DFT results

1. Sc2SbS [Pnma]: r2SCAN volumetric mass density 4.58 g/cm³, energy relative to competing phases -9 meV atom⁻¹, crystal binding energy relative to isolated atoms 5.02 eV/atom, density of states at the Fermi energy 0.36 per eV per atom
2. ScInS3 [R3m]: optB86b-vdW volumetric mass density 3.66 g/cm³, energy relative to competing phases 44 meV atom⁻¹
3. La3Ni2Ge2 [Immm]: r2SCAN volumetric mass density 6.81 g/cm³, energy relative to competing phases 38 meV atom⁻¹, crystal binding energy relative to isolated atoms 4.81 eV/atom, density of states at the Fermi energy 0.81 per eV per atom
4. Ti3Ga2N [P4132]: r2SCAN volumetric mass density 6.18 g/cm³, energy relative to competing phases 44 meV atom⁻¹, crystal binding energy relative to isolated atoms 5.10 eV/atom, density of states at the Fermi energy 0.62 per eV per atom
5. Y4AgZn3 [R-3m]: r2SCAN+rVV10 volumetric mass density 6.05 g/cm³, energy relative to competing phases 5 meV atom⁻¹, crystal binding energy relative to isolated atoms 3.56 eV/atom, density of states at the Fermi energy 0.76 per eV per atom
6. In11S16 [P-4m2]: r2SCAN volumetric mass density 4.54 g/cm³, energy relative to competing phases 18 meV atom⁻¹, crystal binding energy relative to isolated atoms 3.47 eV/atom, density of states at the Fermi energy 0.14 per eV per atom
7. MgSiAsP [Cc]: r2SCAN+rVV10 volumetric mass density 3.00 g/cm³, energy relative to competing phases 2 meV atom⁻¹, crystal binding energy relative to isolated atoms 3.77 eV/atom
8. TmPt7Sn2 [I4/mmm]: r2SCAN volumetric mass density 16.08 g/cm³, energy relative to competing phases 48 meV atom⁻¹, density of states at the Fermi energy 0.41 per eV per atom